Calculated properties

Within DFT (r2SCAN), the lanthanum cobalt arsenide LaCoAs [No. 109] is found to have a lowest ω$_{opt}$(Γ) (< 0 if imaginary) of 85.97 1/cm. Within GFN1-xTB (tight binding), PtS (platinum(II) sulfide) [No. 84] is found to have a lowest ω$_{opt}$(Γ) (< 0 if imaginary) of 60.63 1/cm. Within DFT (PBEsol), Zn4SSe3 [P3m1] (at 6 GPa) is found to have a lowest ω$_{opt}$(Γ) (< 0 if imaginary) of 38.64 1/cm. Within DFT (r2SCAN), CsTlCu2Br3Cl [P1] (-1.2% biaxial strain in the (001) plane) is found to have a lowest ω$_{opt}$(Γ) (< 0 if imaginary) of 19.15 1/cm, a mean electronic dielectric constant ε$_∞$ of 3.456 and an orientationally averaged refractive index in the long-wavelength limit of 1.859. HgAlSI [No. 156] was studied in DFT (r2SCAN), where its lowest ω$_{opt}$(Γ) (< 0 if imaginary) equals 16.95 1/cm. LiC$_2$N$_2$Br [No. 12] was studied in PET-MAD-S 1.6 (machine-learned potential), where its lowest ω$_{opt}$(Γ) (< 0 if imaginary) equals -190.0 1/cm. Within DFT (PBEsol), the yttrium indium carbide Y$_2$InC [No. 166] is found to have a lowest ω$_{opt}$(Γ) (< 0 if imaginary) of 67.77 1/cm, an ab-plane electron-phonon resistivity at 300 K of 42.69 uOhm cm, a ρ$_{ph}$(300 K) along c of 99.72 uOhm cm, a λ of 0.434 and an electron mean free path at 300 K of 4.375 nm. Within DFT (r2SCAN), GaBP2 [P3m1] is found to have a lowest ω$_{opt}$(Γ) (< 0 if imaginary) of 74.68 1/cm. Within DFT (r2SCAN), hexagonal Pd$_2$Ge (+2% equibiaxial strain in (0001)) is found to have a lowest ω$_{opt}$(Γ) (< 0 if imaginary) of 54.06 1/cm. Within hybrid DFT (HSE06), the Nb-Co-Cu compound NbCo$_2$Cu [No. 225] (+1.5% equibiaxial strain in (001)) is found to have a lowest ω$_{opt}$(Γ) (< 0 if imaginary) of 201.5 1/cm. Within MACE-MPA-0 (machine-learned potential), ordered Sn$_{1.5}$Si$_{1.5}$N$_4$ [No. 166] is found to have a lowest ω$_{opt}$(Γ) (< 0 if imaginary) of 136.5 1/cm. La2Zn2PSbO2 [P4mm] (+3% uniaxial strain along [100]) was studied in DFT (r2SCAN), where its lowest ω$_{opt}$(Γ) (< 0 if imaginary) equals 51.59 1/cm.